Calculated properties

AgInPt2 (P4/mmm, no. 123) by r2SCAN -> elongation of the crystal's equilibrium form 1.02, particle flatness (Wulff model) 1, relative area of the most exposed facet family in the Wulff construction 50 %, ⟨γ⟩_Wulff 1.318 J m-2, 5 nm particle formation energy -0.192 eV atom⁻¹, sphericity of the equilibrium crystal shape 0.95